First-principles data

zinc-blende AlP (No. 216), C_P, charge state -1 | PBEsol (partly with r2SCAN force constants) + T-matrix (remark: not checked against measurements; the defect's scattering is probably a little low; a weak resonance can come from the cell's size) | frequency of resonant phonon scattering 6.1 THz
Ge, Al_i, charge state +1 | PBEsol (partly with r2SCAN force constants) + T-matrix (remark: not checked against measurements; from a small supercell, whose images affect the defect strongly; the host's gap nearly or wholly closes in this functional) | frequency of resonant phonon scattering 4.0 THz
diamond (C), Mo_C, net charge: +1, unpaired electrons: 1 | r2SCAN + T-matrix (remark: not checked against measurements; leaves out scattering by the defect's spin or reorientation; rough, as its electronic state depends on the k-points) | frequency of resonant phonon scattering 3.9 THz
zinc-blende GeSi (F-43m), Nb on Ge's site, ordered model, charge -1, 2 unpaired electrons | PBEsol (partly with r2SCAN force constants) + T-matrix (remark: not checked against measurements; leaves out scattering by the defect's spin or reorientation; from a small supercell, whose images affect the defect strongly; the real, disordered material conducts heat much less well) | frequency of resonant phonon scattering 2.1 THz